| formula | space group | case | functional | result |
|---|---|---|---|---|
| Ba₂Au₃Si | Pmm2 | - | HSE06 | electronic density of states near the Fermi level (within about 0.4 eV) 0.450 states/eV per atom |
| NiCuTe | F4̄3m | neutral point defect Niᵢ, 24-atom cell | HSE06 | electronic density of states near the Fermi level (within about 0.4 eV) 0.383 states/eV per atom |
| RhNi₅In₃Sn₃ | Pmm2 | point defect Sb_Sn (next to 3 In, 4 Ni and 2 Rh), 1 in 6 | r2SCAN+rVV10 | electronic density of states near the Fermi level (within about 0.4 eV) 0.487 states/eV per atom |
| L12 Ni₃Al | - | point defect Au_Al, 1 in 8 | HSE06 | electronic density of states near the Fermi level (within about 0.4 eV) 0.290 states/eV per atom; spin polarization near EF -13.70 %; largest atomic spin magnetic moment 0.604 Bohr magnetons |